Simulation summary

| Crystal | Space group | Case | Method | Remark | Result |
|---|---|---|---|---|---|
| IrKLi₆O₆ | No. 166 | - | TPSS | - | density of states within about 0.4 eV of the Fermi level 0.287 states/eV per atom; spin polarisation near the Fermi level -85.52 %; largest spin moment on one atom 1.166 μB |
| Br₆CdInTl | No. 149 | (112̄0) face, 10.5 Å thin film | DFT-r2SCAN | - | electron affinity 4.0 eV |
| BaNi₄O₈ | No. 166 | substitutional Sn on the Ni site (Sn_Ni) (site 1 of 2), on 1 of 8 sublattice sites | PBEsol+DMFT | - | largest lasting moment of a d shell in the paramagnet 0.980 μB; largest instantaneous moment of a d shell 1.369 μB |
| Pd₂Sn₃Y₃ | No. 189 | - | MACE-MPA-0 (machine-learned potential) | - | volume 24 Å³/atom |
| Ba₃NiO₅ | No. 140 | - | vdW-DF2 | - | density of states within about 0.4 eV of the Fermi level 0.733 states/eV per atom; spin polarisation near the Fermi level 41.36 %; largest spin moment on one atom 1.217 μB |
| Br₆Li₂MnTl | No. 2 | neutral Br vacancy (V_Br) (site 3 of 3), 30-atom cell, μi = μi(pure element) | DFT-HSE06 | doubtful: it includes the strain energy of another functional's geometry | formation energy 0.2 eV |
| MnO₆SnY₂ | No. 146 | substitutional Pb on the Y site (Pb_Y) (site 2 of 2), on 1 of 8 sublattice sites | DFT-r2SCAN | - | lattice constant a 5.596 Å; lattice constant c 14.28 Å; mean distance from the doped site to its 6 nearest neighbours 2.545 Å; change in volume per atom -1.233 % |
| As₃BiS₆ | No. 11 | - | r2SCAN+D3(BJ) | - | hole mass (harmonic mean over directions) 0.800 m_e |
| Ag₂HgI₂S | No. 36 | (100) face, 20.3 Å thin film | DFT (LDA) | - | ionization energy 6.0 eV |
| LaY2RhPd2Sn3 | Amm2 | (010) surface, 19.4 Å film | AM05 | - | work function 2.8 eV |
| AgLa₃Pd₂ | No. 167 | neutral La-on-Ag antisite (La_Ag), supercell size: 24 atoms | rev-vdW-DF2 | - | density of states within about 0.4 eV of the Fermi level 0.936 states/eV per atom |
| O₆SbY₃ | No. 148 | - | DFT-r2SCAN | doubtful | hole mass (harmonic mean over directions) 2.148 m_e |
| Hf₅InRu₄ | No. 123 | (101) face, 9.4 Å thin film | WC | - | density of states within about 0.2 eV of the Fermi level 0.746 states/eV per atom |
| TiNb2Sb | P42/mmc | neutral Sb-on-Ti antisite, 32-atom cell | DFT-r2SCAN | - | density of states within about 0.4 eV of the Fermi level 0.816 states/eV per atom |
| MgTa₂O₆ (magnesium ditantalate) | No. 136 | substitutional S on the O site (S_O) (site 2 of 2), on 1 of 24 sublattice sites | DFT-HSE06 | - | lattice constant a 4.785 Å; lattice constant c 9.255 Å; mean distance from the doped site to its 3 nearest neighbours 2.323 Å; change in volume per atom 3.365 % |
| La₃NiSi₃ | No. 44 | (010) face, 4.3 Å thin film | DFT-PBEsol | - | density of states within about 0.2 eV of the Fermi level 1.079 states/eV per atom |
| Co₆Ti₅Zn | No. 71 | (001) face, 12.4 Å thin film | DFT-PBEsol | - | surface energy 2.3 J/m2 |
| portlandite CaH₂O₂ | - | - | DFT-HSE06 | - | calculated widest gap near the Fermi level 6.028 eV; calculated gap between filled and empty levels 6.028 eV |
| As₈GeSi₃Zn₄ | No. 5 | - | DFT-r2SCAN | - | volume 22 Å³/atom |
| NTi₃Zn₃ | No. 227 | substitutional Hf on the Ti site (Hf_Ti), on 1 of 12 sublattice sites | DFT-r2SCAN | - | lattice constant a 11.45 Å; mean distance from the doped site to its 2 nearest neighbours 2.196 Å; change in volume per atom 1.371 % |
| MgPPd₃ | No. 2 | neutral P-on-Pd antisite (P_Pd) (site 1 of 3), 30-atom cell, μi = μi(pure element) | r2SCAN+rVV10 | doubtful: it includes the strain energy of another functional's geometry | formation energy 1.4 eV |
| CaCo₄In₆ | No. 121 | - | DFT-r2SCAN | - | lattice constant a 6.760 Å; lattice constant c 9.561 Å; density 7.332 g/cm³; mean distance to the nearest neighbour 2.570 Å; shortest distance between two atoms 2.327 Å |
| Ba2LaCo2TaO8 | P4/mmm | neutral La-on-Ba antisite, 28-atom cell | DFT-PBEsol | - | density of states within about 0.4 eV of the Fermi level 0.408 states/eV per atom; spin polarisation near the Fermi level -68.99 %; net spin moment of the cell 7.957 μB; largest spin moment on one atom 1.823 μB |
| NbPRu | No. 62 | (001) face, 7.1 Å thin film | HSEsol | - | density of states within about 0.2 eV of the Fermi level 0.444 states/eV per atom |
| CrPd₄ | No. 87 | (110) face, 12.9 Å thin film | DFT-HSE06 | not the ground state | work function 4.8 eV |
| BaCuSi | No. 187 | (112̄0) face, 10.3 Å thin film | DFT-r2SCAN | - | surface energy 0.8 J/m2 |
| CrFe₆Mn₃Mo₂ | No. 71 | - | GAM | doubtful: it includes the strain energy of another functional's geometry | formation energy 0.3 eV/atom |
| Ca₃Cu₂Ga₉ | No. 12 | neutral Ga vacancy (V_Ga) (8-fold site), supercell size: 28 atoms | DFT-r2SCAN | - | density of states within about 0.4 eV of the Fermi level 0.291 states/eV per atom |
| Hf2Sn3S9Se | Cm | - | rev-vdW-DF2 | - | volume 23 Å³/atom |
| AlNTi₂ MAX phase | - | substitutional Si on the Al site (Si_Al), on 1 of 8 sublattice sites | PET-OMat-S (machine-learned potential) | - | substitution energy -0.1 eV |
| In₄Rb | No. 139 | - | DFT-r2SCAN | - | lattice constant a 4.928 Å; lattice constant c 12.75 Å |
| Zr3Ti2TaN6 | C2/m | (010) surface, 4.7 Å film | DFT-HSE06 | - | work function 2.8 eV |